Computed values

orthorhombic Mn2FeCoP2 (Pmc21, no. 26) was studied in PBE, where its a-axis lattice constant equals 3.496 Å, its lattice constant b equals 6.662 Å and its cell parameter along the c axis equals 5.807 Å.
Within PBE, B1 TaC is found to have an a-axis lattice constant of 4.479 Å, a calculated density of 14.27 g/cc, a mean nearest-neighbor separation of 2.239 Å, a distance from carbon to the closest atom in its first coordination shell of 2.239 Å and a longest C–neighbour distance in the first coordination sphere of 2.239 Å. Measurements on it find a = 4.446 Å (NaCl type (B1)) and a density of 14.49 g/cm³ (NaCl type).